PBEsol (partly with r2SCAN force constants) + T-matrix and Boltzmann transport gives substitutional Mg on the C site (Mg_{C}) in 3C-silicon carbide (space group F-43m) (1E20 defects/cm3 of charge +4, Mg shifted off its lattice site (interstitial-like, adjacent vacancy), phonon scattering by carriers not included) (remark: the same calculation in r2SCAN missed its lab check on dopants that give free carriers; the defect's scattering is probably a little low; from a small supercell, whose images affect the defect strongly) a mode-averaged phonon-defect scattering rate at ν = 2 THz of 1.3 ns⁻¹, a mode-averaged phonon-defect scattering rate at ν = 3 THz of 19 ns⁻¹, a mode-averaged phonon-defect scattering rate at ν = 4 THz of 480 ns⁻¹, a mode-averaged phonon-defect scattering rate at ν = 6 THz of 110 ns⁻¹, a mode-averaged phonon-defect scattering rate at ν = 8 THz of 160 ns⁻¹ and a mode-averaged phonon-defect scattering rate at ν = 12 THz of 180 ns⁻¹.